At the HSE06's gap, shifted by Allen-Heine-Cardona theory (PBEsol) and a learned potential's expansion (of a structure that only it relaxed) level, the strontium oxide SrO (P63/mmc, hexagonal) shows a theoretical Eg(300 K) of 4.41 eV. Experimentally, SrO (rock-salt, Fm-3m) has a band gap of 5.9 eV.